First-principles data

We ran DD-r2SCANH on MgCdZn2TeSe3 (Cm) and found that its calculated E_g^dir is 2.627 eV.
We ran HSE on Ga3Al2As3P2 (Cm) (+1.5% shear strain between [001] and [010]) and found that its calculated E_g^dir is 2.155 eV, its E_strained − E_unstrained is 0.959 meV/atom and its shear stress is 0.935 GPa.